Computed values

Task: estimate the ωB97X-D3(BJ) result for gaseous SnHEt3⁻ (doublet, anion of: triethylhydridotin) (remark: the ion is at best metastable).
Answer: zero point energy (ZPE) 5.372 eV